Calculated properties

Crystal  Symmetry  Theory  Magnetization M [μB per atom]
KTlCN2  Cm  r2SCAN  0.00
BiF₄  Cmce, no. 64  r2SCAN+rVV10  0.00
Na₂Pt  I4/mcm, no. 140  r2SCAN  0.00
CuAlTe₂  I-42d, no. 122  r2SCAN+rVV10  0.00
Sr4SnSi3  Pmm2  r2SCAN  0.00
ThNTe  P4/nmm, no. 129  PBEsol  0.00
LiMgGa  Cmcm, no. 63  r2SCAN  0.00
NaSbP₂S₆  P2₁, no. 4  r2SCAN+rVV10  0.00
GaAlO₃  Pnma, no. 62  r2SCAN  0.00
NaTlAl₂Se₄  I422, no. 97  r2SCAN+rVV10  0.00
BaSbO2Cl  Cmcm  r2SCAN+rVV10  0.00
GeBrCl  Pm, no. 6  optB86b-vdW  0.00
ZrCl₃  P6₃/mcm, no. 193  rVV10  0.00
RbI₂O₅F  Pc, no. 7  r2SCAN+rVV10  0.00
TiO2  Pmmn  r2SCAN+rVV10  0.00
TlGa(BO3)2  P312  r2SCAN  0.00
MoZnB  Cmcm, no. 63  r2SCAN  0.00
columbite IrO₂  -  r2SCAN  0.00
YRuGe  P4/nmm, no. 129  r2SCAN  0.00
RbKSiF₆  F-43m, no. 216  r2SCAN  0.00
Y₂SnTe₅Se₂  Cmcm, no. 63  r2SCAN+rVV10  0.00
AlCl₃F₆  R-3, no. 148  vdW-DF3-opt2  0.00
Ra3SnS4  R3m  r2SCAN+rVV10  0.00
La₄CTe₄  P-43m, no. 215  r2SCAN+rVV10  0.00
In2Ge3Se2Cl2  Cm  r2SCAN+rVV10  0.00
Sc₃SnC  Pm-3m, no. 221  r2SCAN  0.00
CaY2H4O2  I4/mmm  r2SCAN  0.00
SrMg₃Ga  P4/nmm, no. 129  PBEsol  0.00
ScTaN₂  I4₁/amd, no. 141  r2SCAN  0.00
TaTc₂Sb  Fm-3m, no. 225  r2SCAN  0.00
CuBe₂BS₄  Pmn2₁, no. 31  HSE06  0.00
RbNbB₂O₆  Cm, no. 8  r2SCAN  0.00